Computed values

Calculations on initially clean m-HfO$_{2}$(-111) after O → 2 F exchange at 3.1 O sites per nm² (cell area 1.31 nm²) with r²SCAN+rVV10 yield a broken backbonds per supercell of 0.0.